Computed values

hybrid DFT (HSE06) predicts that BaCa7Mn15BeP16 (P3m1) has a computed band-gap energy of 0.82 eV.